## amorphous mixed oxide of indium, gallium and zinc in the atomic proportions 5:1:3, O atom (bonded to 3 In and 1 Zn; 3.36 Å from the defect) at interstitial H (charge -1; as H on metal; nearest metals In at 1.8 Å, In at 2.3 Å, In at 2.4 Å, Zn at 2.7 Å and In at 3.4 Å)
LAK on r2SCAN geometries results
remark: such values missed their lab check; a learned potential made the glass; usually not the lowest form at this charge; includes a lasting rearrangement of the glass
NQCC C_Q for ¹⁷O: 2.39 MHz

## amorphous In-Ga oxide (In:Ga = 1:2), O atom (bonded to 1 In and 2 Ga; 3.76 Å from the defect) at an O vacancy holding two H (charge +2; as one H on metal and a hydroxyl; the missing O was bonded to 4 Ga; nearest metals Ga at 1.8 Å, Ga at 2.0 Å, Ga at 2.2 Å, Ga at 2.2 Å and Ga at 3.3 Å)
DFT-r2SCAN results
remark: such values missed their lab check; a learned potential made the glass
NQCC C_Q for ¹⁷O: 5.16 MHz
asymmetry parameter η of the electric field gradient tensor: 0.33

## a-GaZnO (Ga:Zn = 1:1), O atom (bonded to 2 Ga and 1 Zn at 1.84 to 2.02 Å), no defects, quench #2
r2SCAN with semicore states results
remark: such values missed their lab check; a learned potential made the glass
NQCC C_Q for ¹⁷O: 5.34 MHz

## amorphous InGaZnO4, O atom (bonded to 3 In and 1 Ga at 1.99 to 2.35 Å), defect-free, quenched sample 7
DFT-r2SCAN results
remark: such values missed their lab check; a learned potential made the glass
NQCC C_Q for ¹⁷O: 3.43 MHz
asymmetry parameter η of the electric field gradient tensor: 0.23

## amorphous Ga₂O₃ (a-Ga₂O₃), O atom (bonded to 3 Ga; 3.40 Å from the defect) at interstitial H (charge +1; as a hydroxyl; nearest metals Ga at 2.3 Å, Ga at 2.4 Å, Ga at 2.5 Å, Ga at 2.7 Å and Ga at 3.1 Å)
DFT-r2SCAN results
remark: such values missed their lab check; a learned potential made the glass
NQCC C_Q for ¹⁷O: 7.10 MHz
asymmetry parameter η of the electric field gradient tensor: 0.48

## a-GaZnO (Ga:Zn = 2:1), O atom (bonded to 2 Ga and 1 Zn; 3.60 Å from the defect) at interstitial H (charge -1; as a hydroxyl; nearest metals Ga at 2.5 Å, Ga at 2.5 Å, Zn at 2.9 Å, Ga at 3.0 Å and Ga at 3.2 Å)
DFT-r2SCAN results
remark: such values missed their lab check; a learned potential made the glass; metals trap two of the electrons, and in HSE06 such forms are almost never as stable as charge +1; includes a lasting rearrangement of the glass
NQCC C_Q for ¹⁷O: 4.70 MHz
asymmetry parameter η of the electric field gradient tensor: 0.18

## a-InZnO (In:Zn = 1:2), O atom (bonded to 2 In and 2 Zn; to 2 In and 1 Zn without the defect; 1.76 Å from the defect) at interstitial H (charge -1; as a hydroxyl; nearest metals Zn at 2.4 Å, In at 2.4 Å, In at 2.8 Å, Zn at 3.0 Å and In at 3.0 Å)
LAK on r2SCAN geometries results
remark: such values missed their lab check; a learned potential made the glass; it may ionize in a larger cell; metals trap two of the electrons, and in HSE06 such forms are almost never as stable as charge +1; the sign means little, as η is near 1
NQCC C_Q for ¹⁷O: 3.42 MHz

## amorphous In-Ga-Zn oxide (In:Ga:Zn = 1:4:1), O atom (bonded to 2 Ga and 1 Zn at 1.82 to 1.90 Å), defect-free, quenched sample 2
LAK on r2SCAN geometries results
remark: such values missed their lab check; a learned potential made the glass
NQCC C_Q for ¹⁷O: 4.79 MHz

## amorphous In-Ga-Zn oxide (In:Ga:Zn = 5:1:6), O atom (bonded to 3 In and 1 Zn; 3.03 Å from the defect) at interstitial H (charge -1; as H on metal; nearest metals In at 1.9 Å, Zn at 1.9 Å, Zn at 3.0 Å, In at 3.1 Å and In at 3.3 Å)
DFT-r2SCAN results
remark: such values missed their lab check; a learned potential made the glass; usually not the lowest form at this charge
NQCC C_Q for ¹⁷O: -3.78 MHz
asymmetry parameter η of the electric field gradient tensor: 0.57

## amorphous In-Ga-Zn oxide (In:Ga:Zn = 1:3:6), O atom (bonded to 4 Zn at 1.97 to 2.04 Å), defect-free, quenched sample 1
r2SCAN with semicore states results
remark: such values missed their lab check; a learned potential made the glass
NQCC C_Q for ¹⁷O: 3.72 MHz

## amorphous mixed oxide of indium, gallium and zinc in the atomic proportions 10:1:1, O atom (of a hydroxyl; neighbours In at 2.11 Å (which has 6 O), In at 2.14 Å (6 O); H at 0.983 Å; 0.98 Å from the defect) at interstitial H (charge -1; as a hydroxyl; nearest metals In at 2.6 Å, Ga at 2.7 Å, In at 2.7 Å, In at 3.1 Å and Zn at 3.2 Å)
LAK on r2SCAN geometries results
remark: such values missed their lab check; a learned potential made the glass; metals trap two of the electrons, and in HSE06 such forms are almost never as stable as charge +1; includes a lasting rearrangement of the glass
NQCC C_Q for ¹⁷O: -6.28 MHz
asymmetry parameter η of the electric field gradient tensor: 0.65

## amorphous mixed oxide of indium, gallium and zinc in the atomic proportions 4:2:3, O atom (bonded to 2 In and 1 Ga at 1.88 to 2.22 Å), no defects, quench #3
HSE06 on r2SCAN geometries results
remark: such values missed their lab check; a learned potential made the glass
NQCC C_Q for ¹⁷O: 2.96 MHz

## amorphous mixed oxide of indium, gallium and zinc in the atomic proportions 1:1:4, O atom (bonded to 1 Ga and 3 Zn; 3.43 Å from the defect) at an O vacancy holding one H (charge -1; as H on metal; the missing O was bonded to 4 Zn; nearest metals Zn at 1.5 Å, Zn at 1.7 Å, In at 2.1 Å, Zn at 2.7 Å and Zn at 3.3 Å)
LAK on r2SCAN geometries results
remark: such values missed their lab check; a learned potential made the glass; it may ionize in a larger cell; metals trap two of the electrons, and in HSE06 such forms are almost never as stable as charge +1
NQCC C_Q for ¹⁷O: -2.06 MHz

## amorphous In-Ga oxide (In:Ga = 1:1), O atom (bonded to 1 In and 2 Ga; to 2 In and 2 Ga without the defect; 2.78 Å from the defect) at an O vacancy holding one H (charge -1; as H on metal; the missing O was bonded to 1 In and 2 Ga; nearest metals In at 1.5 Å, Ga at 1.7 Å, Ga at 2.7 Å, Ga at 3.5 Å and In at 3.7 Å)
LAK on r2SCAN geometries results
remark: such values missed their lab check; a learned potential made the glass; metals trap two of the electrons, and in HSE06 such forms are almost never as stable as charge +1
NQCC C_Q for ¹⁷O: 5.76 MHz

## amorphous mixed oxide of indium, gallium and zinc in the atomic proportions 1:3:2, O atom (bonded to 3 Zn; to 1 Ga and 3 Zn without the defect; 3.46 Å from the defect) at an O vacancy (charge +2; the missing O was bonded to 1 In, 1 Ga and 1 Zn; nearest metals Zn at 2.4 Å, In at 2.9 Å, Ga at 3.2 Å, Ga at 3.3 Å and Ga at 3.4 Å)
LAK on r2SCAN geometries results
remark: such values missed their lab check; a learned potential made the glass; the sign means little, as η is near 1
NQCC C_Q for ¹⁷O: 2.76 MHz

## amorphous In-Ga-Zn oxide (In:Ga:Zn = 3:2:1), O atom (bonded to 2 In, 1 Ga and 1 Zn; 3.72 Å from the defect) at interstitial H (charge +1; as a hydroxyl; nearest metals In at 2.5 Å, In at 2.7 Å, In at 2.7 Å, In at 2.9 Å and Ga at 2.9 Å)
LAK on r2SCAN geometries results
remark: such values missed their lab check; a learned potential made the glass
NQCC C_Q for ¹⁷O: -1.64 MHz